{"formula": "C1 Si3", "sg": "P3m1, #156", "case": "neutral C-on-Si antisite (next to 1 C), 36 atoms per supercell", "xc": "GFN1-xTB (tight binding)", "mean density of states in a window of roughly ±0.4 eV centred on E_F [states/eV per atom]": 0.080}
{"formula": "Hf3 N5 Zr2", "sg": "Immm, #71", "case": "neutral N vacancy (site 2 of 3), 30 atoms per supercell", "xc": "r2SCAN meta-GGA", "mean density of states in a window of roughly ±0.4 eV centred on E_F [states/eV per atom]": 0.293}
{"formula": "Co1 O4 Zn3", "sg": "Pm, #6", "xc": "DFT (PBE)", "remark": "doubtful", "mean density of states in a window of roughly ±0.4 eV centred on E_F [states/eV per atom]": 0.125}
{"formula": "Pt4SSe7", "sg": "Pm", "xc": "r2SCAN meta-GGA", "mean density of states in a window of roughly ±0.4 eV centred on E_F [states/eV per atom]": 0.179}
{"formula": "Mg1 Mn1 N2", "sg": "I-42d, #122", "xc": "DFT-LDA", "remark": "doubtful", "mean density of states in a window of roughly ±0.4 eV centred on E_F [states/eV per atom]": 0.592}
{"formula": "TiIrO4", "sg": "Pmmm", "xc": "LAK", "mean density of states in a window of roughly ±0.4 eV centred on E_F [states/eV per atom]": 0.235}
{"formula": "C4 Si3 Ta1", "sg": "P3m1, #156", "case": "Nb atom occupying a Ta lattice site, 1 out of 4", "xc": "RPBE", "mean density of states in a window of roughly ±0.4 eV centred on E_F [states/eV per atom]": 0.233}
{"formula": "rock-salt aluminium arsenide", "xc": "r2SCAN meta-GGA", "mean density of states in a window of roughly ±0.4 eV centred on E_F [states/eV per atom]": 0.327}
{"formula": "Ge1 Ni1 Pd1 Si1", "sg": "Pmc2_1, #26", "case": "Cu atom occupying a Ni lattice site, 1 out of 8", "xc": "DFT (PBEsol)", "mean density of states in a window of roughly ±0.4 eV centred on E_F [states/eV per atom]": 0.295}
{"formula": "GeSi7C4", "sg": "P3m1", "xc": "optB88-vdW", "mean density of states in a window of roughly ±0.4 eV centred on E_F [states/eV per atom]": 0.190}
{"formula": "C1 Hf2 N1", "sg": "R-3m, #166", "case": "Ti atom occupying a Hf lattice site, 7.14% Ti substitution", "xc": "rSCAN", "mean density of states in a window of roughly ±0.4 eV centred on E_F [states/eV per atom]": 0.219}
{"formula": "beta′-ZnAg", "xc": "DFT (PBE)", "mean density of states in a window of roughly ±0.4 eV centred on E_F [states/eV per atom]": 0.253}
{"formula": "Cl1 Ge2 P1 Zr2", "sg": "P4mm, #99", "case": "Sn atom occupying a Ge lattice site, 1 out of 8", "xc": "revPBE", "remark": "doubtful", "mean density of states in a window of roughly ±0.4 eV centred on E_F [states/eV per atom]": 0.245}
{"formula": "Ti2CGe MAX phase", "sg": "P63/mmc", "case": "Mo substituting for Ti, 1 in 16", "xc": "DFT (PBE)", "remark": "doubtful: the average over energy may be far from the value at the Fermi level itself, and can even change the other way", "mean density of states in a window of roughly ±0.4 eV centred on E_F [states/eV per atom]": 0.441}
{"formula": "Au1 Cu1 Fe2 Ni2", "sg": "Pm, #6", "xc": "r2SCAN+rVV10", "mean density of states in a window of roughly ±0.4 eV centred on E_F [states/eV per atom]": 0.778, "spin polarisation near the Fermi level [%]": -62.07, "largest local spin magnetic moment μ_spin [μB]": 3.049}
{"formula": "pentavanadium trisilicide (V5Si3)", "sg": "P6_3/mcm, #193", "case": "neutral C in an interstitial position, 32 atoms per supercell", "xc": "r2SCAN meta-GGA", "remark": "doubtful: a missing or small moment may come from starting with too little spin, or none", "mean density of states in a window of roughly ±0.4 eV centred on E_F [states/eV per atom]": 0.734}